{"formula": "SnOS", "sg": "P213", "case": "(001) surface, 8.6 Å film", "xc": "DFT-PBE", "E_vac − E_CBM [eV]": 5.26}
{"formula": "monoclinic Cd4S3Se", "sg": "Cm, no. 8", "case": "(010) facet, 8.5 Å thin film", "xc": "PBE+D3", "E_vac − E_CBM [eV]": 4.03}
{"formula": "IrCoCl6", "case": "In(Ir) in a sheet, 1 of 4 replaced", "xc": "DFT-PBE", "E_vac − E_CBM [eV]": 5.45}
{"formula": "wurtzite InAs", "sg": "P63mc", "case": "(10-10) surface, 14.9 Å film", "xc": "DFT-PBEsol", "E_vac − E_CBM [eV]": 4.45, "experimental value": "InAs (F-43m): electron affinity = 4.9 eV (300 K)"}
{"formula": "Bi4Te3Se3", "case": "neutral Te-on-Se antisite (3-fold site) in a sheet, 20-atom cell", "xc": "DFT-r2SCAN", "remark": "doubtful", "E_vac − E_CBM [eV]": 4.67}
{"formula": "orthorhombic Cd2SeS", "sg": "Pmn21, no. 31", "case": "(100) facet, 6.4 Å thin film", "xc": "revTPSS", "E_vac − E_CBM [eV]": 3.97}
{"formula": "orthorhombic Sn2SSe", "sg": "Pmn21, no. 31", "case": "(100) facet, 8.2 Å thin film", "xc": "DFT-HSE06", "E_vac − E_CBM [eV]": 3.97}
{"formula": "rock-salt YbS", "sg": "Fm-3m", "case": "(001) surface, 17.0 Å film", "xc": "HSEsol", "remark": "4f levels left out", "E_vac − E_CBM [eV]": 2.98}
{"formula": "rhombohedral Sb", "case": "(0001) facet, 3.7 Å thin film", "xc": "DFT-PBEsol", "E_vac − E_CBM [eV]": 4.23}
{"formula": "trigonal Sc2InN3", "sg": "P-3m1, no. 164", "case": "(10-10) facet, 11.2 Å thin film", "xc": "DFT (LDA)", "E_vac − E_CBM [eV]": 3.77}
{"formula": "rhombohedral Li6TeO6", "sg": "R-3, no. 148", "case": "(10-11) facet, 10.0 Å thin film", "xc": "HSE06@PBE", "E_vac − E_CBM [eV]": 1.94}
{"formula": "trigonal HfSSe", "sg": "P3m1, no. 156", "case": "nanosheet, thickness 1 layer", "xc": "PBE0@PBE", "E_vac − E_CBM [eV]": 4.31}
{"formula": "Mg3H2Cl4", "case": "(100)-oriented film, thickness: approx. 7 Å, indexing: ordered cell, substitution: I for outermost Cl", "xc": "DFT-PBEsol", "E_vac − E_CBM [eV]": 3.18}
{"formula": "GaAlN2", "case": "(100) film, about 10 Å thick ({11-20} on the underlying hexagonal axes), with In for the outermost Al", "xc": "DFT-PBE", "E_vac − E_CBM [eV]": 4.03}
{"formula": "Pb3SO6", "sg": "P21/m", "case": "sheet, 2 layers", "xc": "rev-vdW-DF2", "E_vac − E_CBM [eV]": 3.85}
{"formula": "orthorhombic RbCsO2", "sg": "Imm2, no. 44", "case": "(100) facet, 8.4 Å thin film", "xc": "PBE+D3", "E_vac − E_CBM [eV]": 0.94}
{"formula": "rhombohedral Al3Ga2P4As", "sg": "R3m, no. 160", "case": "(11-20) facet, 5.8 Å thin film", "xc": "r2SCAN+rVV10", "E_vac − E_CBM [eV]": 5.11}
{"formula": "YN", "case": "(001) film, about 12 Å thick", "xc": "DFT-PBE", "E_vac − E_CBM [eV]": 3.01}
{"formula": "orthorhombic Zn2MgTe3", "sg": "Imm2, no. 44", "case": "(100) facet, 4.4 Å thin film", "xc": "WC", "E_vac − E_CBM [eV]": 2.82}
{"formula": "monoclinic Ga3InAs4", "sg": "Cm, no. 8", "case": "(010) facet, 10.4 Å thin film", "xc": "DFT-PBE", "E_vac − E_CBM [eV]": 4.10}
{"formula": "zinc-blende SiC", "case": "(110) facet, hydrogen-terminated film, 7.7 Å thick", "xc": "DFT-PBE", "E_vac − E_CBM [eV]": 2.84}
{"formula": "Hf2ZrS6", "sg": "C2/m", "case": "sheet, 1 layer", "xc": "DFT-PBE", "E_vac − E_CBM [eV]": 5.35}
{"formula": "monoclinic AuRbI3", "sg": "C2/m, no. 12", "case": "(010) facet, 11.8 Å thin film", "xc": "optB88-vdW", "E_vac − E_CBM [eV]": 5.41}
{"formula": "AlTaO4", "sg": "Pbcn", "case": "(010) surface, 16.9 Å film", "xc": "DFT-PBE", "E_vac − E_CBM [eV]": 3.75}